Calculated properties

Task: estimate the r2SCAN and r2SCAN+rVV10 result for ZrOSCl6 [P21/c] (remark: has imaginary modes).
Answer: electronic part of the relative permittivity (ε_el) 2.95, optical refractive index 1.72, birefringence Δn 0.095, reflectance R (hν < E_g) 0.070, electronic contribution to the polarizability 23.5 Å³ per formula unit and frequency of the highest polar LO mode 1157 1/cm